[HSE06 ΔSCF on r2SCAN+rVV10 geometries] Si(100)-(2×1), with one OH and one H on each dimer, and every OH on the same side of the row, surface O atom (bonded to Si, and to Mo of the adsorbate; level with the adsorbate-free surface's top heavy atom) beside the adsorbed product of the step O-H* + MoO2Cl2 → O-MoO2Cl* + HCl, coverage 0.85 per nm² (remark: its lab check passed, but had no case like this; the product may have lower forms): O 1s XPS peak position on a binding-energy scale zeroed at the adsorbate-free surface's vacuum level and calibrated with one measured line = 536.14 eV
[PBEsol ΔSCF on r2SCAN+rVV10 geometries] bare Rh(111), O atom (in C4O4W; bonded to C, and to Rh of the surface) of reacted W(CO)6 (split into C4O4W (on Rh) and 2 × CO (on Rh)), coverage 1.01 per nm² (remark: its lab check passed, but had no case like this; other products may be lower): O 1s core-level binding energy (CLBE, Fermi-level reference, aligned to one measured peak) = 531.22 eV
[PBEsol ΔSCF on r2SCAN+rVV10 geometries] Mo(110), with half a layer of O in threefold hollows (2×1), surface O atom (bonded to 3 Mo, and to S of the adsorbate; 0.2 Å above the adsorbate-free surface's top heavy atom) beside reacted SF6 (split into F3S (on O) and 3 × F (on Mo)), coverage 0.89 per nm² (remark: its lab check passed, but had no case like this; other products may be lower): O 1s core-level binding energy (CLBE, Fermi-level reference, aligned to one measured peak) = 531.44 eV
[HSE06 ΔSCF on r2SCAN+rVV10 geometries] dried non-crystalline SiO₂ with strained, surface-exposed Si and free OH at an areal density of 1.4 nm⁻², surface O atom (bonded to Si, and to Si of the adsorbate; level with the adsorbate-free surface's top heavy atom) beside reacted SiHCl3 (split into Cl3Si (on O) and H (on Si)), surface coverage 0.69 nm⁻² (remark: its lab check passed, but had no case like this; one small patch, and a learned potential made the glass; the surface is metastable, as it has a lower form; other products may be lower): O 1s XPS peak position on a binding-energy scale zeroed at the adsorbate-free surface's vacuum level and calibrated with one measured line = 538.08 eV, binding energy offset of the oxygen 1s photoemission peak from the substrate's own peak = -0.08 eV
[r2SCAN ΔSCF on r2SCAN+rVV10 geometries] bare anatase TiO2(101), surface O atom (bonded to 2 Ti, and to Mo of the adsorbate; 0.2 Å above the adsorbate-free surface's top heavy atom) beside the adsorbed product of the step MoO2Cl2 → MoO2Cl* + Cl*, coverage 0.86 per nm² (remark: its lab check passed, but had no case like this; the product may have lower forms): O 1s XPS peak position on a binding-energy scale zeroed at the adsorbate-free surface's vacuum level and calibrated with one measured line = 536.70 eV, binding energy offset of the oxygen 1s photoemission peak from the substrate's own peak = 1.11 eV, O 1s initial-state shift vs. the substrate line = 0.83 eV, final-state (screening) contribution to the O 1s binding energy shift from the substrate line = 0.28 eV
[r2SCAN ΔSCF on r2SCAN+rVV10 geometries] adsorbate-free Ir(111), O atom (in CO; bonded to C; one of 2 alike) of reacted W(CO)6 (split into C4O4W (on Ir) and 2 × CO (on Ir)), surface coverage 0.98 nm⁻² (remark: its lab check passed, but had no case like this; other products may be lower): O 1s core-level binding energy (CLBE, Fermi-level reference, aligned to one measured peak) = 532.07 eV
[PBEsol ΔSCF on r2SCAN geometries] amorphous SiO₂ capacitor with TaN(001) electrodes and 4.0 excess O atoms per nm², O atom (bonded to 1 Si at 1.61 Å and 1 Ta at 2.02 Å with an angle of 132°; 2.1 Å into the amorphous SiO2 from the electrode's outer plane) in a stack (remark: atoms' shifts narrowly missed their lab check; one small model of the interface; the oxide's binding energies are probably too high): O 1s core-electron binding energy (CEBE) from the Fermi level, with one-line calibration to experiment = 531.03 eV
[RPBE ΔSCF on r2SCAN+rVV10 geometries] adsorbate-free (111) surface of CoSi₂ with Si/Co/Si as its top three atomic layers, O atom (bonded to 2 Si of the surface; one of 2 alike) of reacted O2 (split into 2 × O (on Si)), surface coverage 0.91 nm⁻² (remark: its lab check passed, but had no case like this; other products may be lower): O 1s core-level binding energy (CLBE, Fermi-level reference, aligned to one measured peak) = 530.18 eV